{"formula": "H2S adsorbed on Si(111), with one F on each top Si atom", "case": "coverage 0.87 per nm², intact", "xc": "r2SCAN+rVV10", "remark": "an idealized termination", "q_ads (Bader, net) [e]": 0.07, "adsorption-induced vacuum level shift [eV]": -0.31}
{"formula": "Ta(NtBu)(NEt2)3 adsorbed on bare anatase TiO2(101)", "case": "molecular adsorbate, areal density 0.52 nm⁻²", "xc": "r2SCAN+rVV10", "q_ads (Bader, net) [e]": 0.26, "adsorption-induced vacuum level shift [eV]": -0.69}
{"formula": "Co(PF3)4 adsorbed on Si-terminated CoSi2(111)", "xc": "rev-vdW-DF2", "remark": "the surface itself rearranges", "total net Bader charge summed over the adsorbate atoms [e]": -0.33, "work function change upon adsorption at one adsorbate per 1.49 nm² [eV]": 0.13, "highest harmonic vibrational frequency of the adsorbate [cm^-1]": 869}
{"formula": "PCH3_ads on copper (111)", "xc": "rev-vdW-DF2", "total net Bader charge summed over the adsorbate atoms [e]": -0.14, "work function change upon adsorption at one adsorbate per 0.9 nm² [eV]": -0.66, "highest harmonic vibrational frequency of the adsorbate [cm^-1]": 3040}
{"formula": "adsorbed NH2 on the iridium (111) surface already bearing 1.2 methylcyclopentadienyl groups per square nanometer", "case": "periodic surface cell of 1.61 square nanometres", "xc": "rev-vdW-DF2", "total net Bader charge summed over the adsorbate atoms [e]": -0.23, "Δφ on adsorption [eV]": -0.30, "highest harmonic vibrational frequency of the adsorbate [cm^-1]": 3424}
{"formula": "AlMeCl2 adsorbed on bare Ru(0001)", "case": "molecular adsorbate, areal density 0.99 nm⁻²", "xc": "r2SCAN+rVV10", "remark": "at best metastable, as a reacted form is lower in r2SCAN+rVV10", "q_ads (Bader, net) [e]": 0.13, "ΔΦ [eV]": -0.08}
{"formula": "SiMe3(NEt2) adsorbed on TiN(111), with a full layer of O in the places of the next N", "case": "coverage 1.08 per nm², intact", "xc": "r2SCAN+rVV10", "remark": "an idealized termination; a bond of the surface opens", "q_ads (Bader, net) [e]": 0.19, "ΔΦ [eV]": -2.68}
{"formula": "BF3 on the bare molybdenum (110) surface", "case": "molecular adsorbate, areal density 0.89 nm⁻²", "xc": "r2SCAN+rVV10", "q_ads (Bader, net) [e]": -0.84, "ΔΦ [eV]": 0.10}
{"formula": "TMIn on the bare GaN(10-10) surface", "case": "molecular adsorbate, areal density 1.01 nm⁻²", "xc": "r2SCAN+rVV10", "remark": "at best metastable, as a reacted form is lower in r2SCAN+rVV10", "q_ads (Bader, net) [e]": -0.03, "adsorption-induced vacuum level shift [eV]": -0.05}
{"formula": "TiF4 adsorbed on the hydroxylated monoclinic HfO2 (-111) surface (2.3 terminal OH/nm² and 2.3 bridging OH/nm²)", "case": "molecular adsorbate, areal density 0.76 nm⁻²", "xc": "r2SCAN+rVV10", "remark": "distant slab atoms move, so it may depend on the cell's size", "q_ads (Bader, net) [e]": -0.26, "adsorption-induced vacuum level shift [eV]": 0.35}
{"formula": "CCCHCHCC adsorbed on Si/Ti-terminated C54-TiSi2(131) (axes a < b < c)", "xc": "rev-vdW-DF2", "total net Bader charge summed over the adsorbate atoms [e]": -4.17, "work function change upon adsorption at one adsorbate per 1.11 nm² [eV]": 0.18, "highest harmonic vibrational frequency of the adsorbate [cm^-1]": 3043}
{"formula": "hexafluoroacetylacetone (enol) adsorbed on fluorinated β-Ga2O3(010), with 2.9 terminal F and 8.7 bridging F per nm²", "case": "molecular adsorbate, areal density 0.73 nm⁻²", "xc": "r2SCAN+rVV10", "remark": "the surface is metastable, as it has a lower form", "q_ads (Bader, net) [e]": 0.08, "adsorption-induced vacuum level shift [eV]": -0.72}
{"formula": "pyridine adsorbed on bare θ-TaN(0001), ending in Ta", "case": "molecular adsorbate, areal density 1.12 nm⁻²", "xc": "r2SCAN+rVV10", "remark": "the surface is metastable, as it has a lower form", "q_ads (Bader, net) [e]": -2.79, "ΔΦ [eV]": -1.52}
{"formula": "ethanethiol on the clean Co(0001) surface", "case": "molecular adsorbate, areal density 1.19 nm⁻²", "xc": "r2SCAN+rVV10", "remark": "at best metastable, as a reacted form is lower in r2SCAN+rVV10", "q_ads (Bader, net) [e]": -0.07, "ΔΦ [eV]": -1.37, "absolute Hirshfeld spin moment of the adsorbate [μB]": 0.04}
{"formula": "adsorbed cyclic CCCH2CHCHCHCHCH2 on the IrAl(110) surface exposing both Al and Ir", "xc": "rev-vdW-DF2", "total net Bader charge summed over the adsorbate atoms [e]": -0.99, "work function change upon adsorption at one adsorbate per 1.02 nm² [eV]": -1.08, "highest harmonic vibrational frequency of the adsorbate [cm^-1]": 3021}
{"formula": "β-Si3N4(0001) surface bearing 6.0 NH2 and 6.0 NH per nm², with adsorbed HfI4", "case": "molecular adsorbate, areal density 0.67 nm⁻²", "xc": "r2SCAN+rVV10", "q_ads (Bader, net) [e]": -0.09, "adsorption-induced vacuum level shift [eV]": 1.50}
{"formula": "dicobalt hexacarbonyl tert-butylacetylene adsorbed on bare α-quartz SiO2(0001), closed by siloxane bridges", "case": "molecular adsorbate, areal density 0.70 nm⁻²", "xc": "r2SCAN+rVV10", "q_ads (Bader, net) [e]": 0.00, "adsorption-induced vacuum level shift [eV]": 0.24}
{"formula": "AlMe2(OiPr) adsorbed on bare rutile SnO2(110)", "case": "molecular adsorbate, areal density 0.78 nm⁻²", "xc": "r2SCAN+rVV10", "remark": "the gap nearly closes, so it's sensitive to the cell and method; at best metastable, as a reacted form is lower in r2SCAN+rVV10", "q_ads (Bader, net) [e]": 0.20, "adsorption-induced vacuum level shift [eV]": -0.38}
{"formula": "H2O on pristine freestanding graphene", "case": "molecular adsorbate, areal density 0.77 nm⁻²", "xc": "r2SCAN+rVV10", "q_ads (Bader, net) [e]": -0.01, "ΔΦ [eV]": -0.01}
{"formula": "Al(CH3)Cl/CoAl(110) with mixed Al/Co termination", "xc": "rev-vdW-DF2", "total net Bader charge summed over the adsorbate atoms [e]": 0.52, "work function change upon adsorption at one adsorbate per 0.91 nm² [eV]": -0.17, "highest harmonic vibrational frequency of the adsorbate [cm^-1]": 3021}
{"formula": "RuCp2 adsorbed on amorphous Al2O3 with 7.2 OH per nm²", "case": "molecular adsorbate, areal density 0.90 nm⁻²", "xc": "r2SCAN+rVV10", "remark": "one small patch, and a learned potential made the glass; the surface is metastable, as it has a lower form", "q_ads (Bader, net) [e]": 0.02, "adsorption-induced vacuum level shift [eV]": -0.19}
{"formula": "SiH3 adsorbed on Si-terminated ZrSi2(021) (axes c < a < b)", "xc": "rev-vdW-DF2", "total net Bader charge summed over the adsorbate atoms [e]": -0.16, "work function change upon adsorption at one adsorbate per 0.92 nm² [eV]": -0.29, "highest harmonic vibrational frequency of the adsorbate [cm^-1]": 2169}
{"formula": "atomic N adsorbed on Mo/Si-terminated tetragonal MoSi2(110)", "xc": "rev-vdW-DF2", "total net Bader charge summed over the adsorbate atoms [e]": -1.98, "work function change upon adsorption at one adsorbate per 1.25 nm² [eV]": 0.12, "highest harmonic vibrational frequency of the adsorbate [cm^-1]": 748}
{"formula": "CH3C(C)OH_ads on rhodium (111)", "xc": "rev-vdW-DF2", "total net Bader charge summed over the adsorbate atoms [e]": -0.13, "work function change upon adsorption at one adsorbate per 1.01 nm² [eV]": -0.50, "highest harmonic vibrational frequency of the adsorbate [cm^-1]": 3303}